Within GW (G0W0 from PBE), M-carbon (C) (C2/m) is found to have a calculated band gap of 4.87 eV. Measurements on C (diamond II, Fd-3m) find a band gap of 5.47 eV.

Fe₃Sn (P6₃/mmc, No. 194) (+1% biaxial strain parallel to (101̄0)) was studied in DFT (r2SCAN), where its calculated band gap equals 0.00 eV.

Within hybrid DFT (HSE06), AlSiSbN4 (R3) is found to have a calculated band gap of 3.06 eV.

NiCu2 (Cmcm) was studied in DFT (r2SCAN), where its calculated band gap equals 0.00 eV.

Within optB88-vdW, Al₂InAs₃ (Cmc2₁, No. 36) (+1.5% strain along [001], no Poisson relaxation) is found to have a calculated band gap of 0.96 eV.

Within r2SCANh, K4Pt2Te3Se (Cm) (+1.6% biaxial strain in the (100) plane) is found to have a calculated band gap of 1.57 eV.

C₅H₈Te₃ (C2/c, No. 15) was studied in r2SCAN+D4, where its calculated band gap equals 1.11 eV.

Within hybrid DFT (HSE06), Ag₃BiO₄ (P4̄3m, No. 215) is found to have a calculated band gap of 0.00 eV.

Within DFT (r2SCAN), InYAl (P6̄2m, No. 189) is found to have a calculated band gap of 0.00 eV.

LaPtGe₂ (Cmcm, No. 63) (+2.4% strain applied along the [010] axis) was studied in DFT-PBEsol, where its calculated band gap equals 0.00 eV.

Cu₂GaTiS₄ (I4̄, No. 82) (cell parameters taken from Cu₂GaAlS₄) was studied in WC, where its calculated band gap equals 0.00 eV.

Within evGW0@r2SCAN, K2Al3 (I4/mmm) (on the lattice of K2In3) is found to have a calculated band gap of 0.76 eV.

Ta₃Mo₅ (P4/mmm, No. 123) was studied in DFT (r2SCAN), where its calculated band gap equals 0.00 eV.

Within vdW-DF-cx, SnZrSe₂Te₂ (Cm, No. 8) is found to have a calculated band gap of 0.00 eV.

Within DFT-PBEsol, SnCl2F (I4/mmm) (at 4 GPa) is found to have a calculated band gap of 0.43 eV.

Within SCAN+rVV10, Mg₂Sc₆O (Fm3̄m, No. 225) ((110)-plane biaxial strain: -4.5%, cell clamped out of plane) is found to have a calculated band gap of 0.00 eV.